DFT results

When HfS2 (P-3m1) with Ta on 2.08% of the Hf sites (3.1×10²⁰ cm⁻³) (bulk layered crystal, periodic array of neutral dopants, at the undoped r2SCAN+rVV10 lattice, no spin-orbit coupling) is calculated with r2SCAN on r2SCAN+rVV10 geometries (remark: not checked against measurements; its carriers are neither clearly free nor bound), the calculated band center of the majority-spin Ta d states within the gap relative to E$_{VBM}$ is 1.38 eV, the calculated bottom of the majority-spin Ta d level in the gap, above the valence band edge is 1.18 eV, the calculated majority-spin Ta d gap-level top, E − E$_{VBM}$ is 1.47 eV, the electron filling of the spin-majority Ta d-derived gap level is 27 % and the tantalum share of the majority-spin Ta d band in the band gap is 41 %.